First-principles data

PBE predicts that monoclinic Li2ZrO3 (space group C2/c) (+1% biaxial strain in the (001) plane, other dimensions held) has a strain energy of 1.491 meV atom⁻¹ and a mean biaxial stress (tension positive) of 2.341 GPa.
PBE predicts that PbSnSe2 (space group R-3m, no. 166) (ε_[11-20] = +2.4%, uniaxial) has a strain energy of 2.733 meV atom⁻¹ and a uniaxial stress (+ tensile, − compressive) of 1.320 GPa.
PET-MAD-S 1.6+D3(BJ) (machine-learned potential) predicts that zinc-blende GaSb (space group F-43m, no. 216) (biaxially strained by +1% in the (001) plane) has a strain energy of 1.390 meV atom⁻¹ and a mean biaxial stress (tension positive) of 0.761 GPa.
rigid-ion Morse (force field) predicts that Zr6TiGeO16 (space group C2) (-3.6% biaxial strain in the (001) plane, other dimensions held) has a strain energy of 56.62 meV atom⁻¹ and a mean biaxial stress (tension positive) of -23.74 GPa.